1. Ca2Hg3Si in R-3m: PBE+D3(BJ) formation energy -0.3 eV/atom
2. ordered VSi₀.₅Ge₁.₅ in Amm2, no. 38: PET-OMat-S (machine-learned potential) volume 14 Å³/atom
3. AlScY₂O₆ in I4/m, no. 87: DFT-r2SCAN calculated smallest direct gap 3.943 eV
4. MoW2GeSi5 in Cm: DFT-PBE volume 14 Å³/atom
5. LiLaAg2 in P4/mmm, -1.6% uniaxial strain along [110]: rSCAN calculated band gap 0.0 eV
6. SnZnO₃ in R3c, no. 161, under biaxial strain of +3% in the (0001) plane, other dimensions fixed: rigid-ion Morse (force field) energy relative to the unstrained cell 24.15 meV/atom, mean in-plane stress, positive in tension 10.88 GPa
7. ordered Ge₀.₂₅Si₀.₇₅ in C2/m, no. 12: DFT-r2SCAN calculated smallest direct gap 1.085 eV
8. AgLiCuS2 in I-4m2: SevenNet-0 (machine-learned potential) formation energy -0.3 eV/atom